Computed values

[r²SCAN+U] CsFeAlF6 (No. 62): Bader partial charge averaged over Cs sites = 0.94 e, Bader partial charge averaged over Fe sites = 1.61 e, Bader partial charge averaged over Al sites = 2.64 e, Bader partial charge averaged over F sites = -0.87 e
[r²SCAN+rVV10] C10H7BrN2 (No. 14): Bader partial charge averaged over C sites = 0.18 e, Bader partial charge averaged over H sites = 0.15 e, Bader partial charge averaged over N sites = -1.34 e, Bader partial charge averaged over Br sites = -0.11 e